According to HISS, the (100) surface of La4Cu2O (I4/mmm) (12.3 Å film) has a work function of 2.46 eV.

At the DFT-LDA level, a (001)-oriented ordered Si0.5Ge0.5 surface (P4_122, No. 91) (slab thickness 9.7 Å, H-passivated) shows an ionization energy of 4.81 eV.

At the r²SCAN level, a W substitutional on Nb in NbNi5 (F-43m, No. 216) (sublattice concentration 1/4) shows a lattice constant a of 6.512 Å, a mean distance from the doped site to its 16 nearest neighbours of 2.708 Å and a change in volume per atom of -0.785 %.

At the HSE level, a (11-20)-oriented KRuTeO6 surface (P312, No. 149) (film 7.8 angstroms in thickness) (remark: not the ground state) shows a mean distance to the nearest neighbour of 1.943 Å, a distance between the film's outermost nuclei of 7.768 Å and a shortest distance between two atoms of 1.664 Å.

At the HSE level, a (10-10) film of Sc3Pt2 (about 12 Å thick, with Ni for the outermost Pt) shows a density of states within about 0.2 eV of the Fermi level of 0.587 states/eV per atom.

At the HSE level, a neutral Ta-on-Sc antisite in ScTaFe4 (F-43m, No. 216) (24-site supercell) shows a density of states within about 0.4 eV of the Fermi level of 0.344 states/eV per atom, a spin polarisation near the Fermi level of 43.47 %, a net spin moment of the cell of 34.13 μB and a largest spin moment on one atom of 2.919 μB.

At the DFT-LDA level, a (010)-oriented orthorhombic Cu2GeSe3 surface (Imm2, No. 44) (film 11.7 angstroms in thickness) shows a work function of 4.99 eV.

According to HSE, CoNiAgAl3 (I4/mmm, No. 139) has a formation energy of -0.35 eV per atom.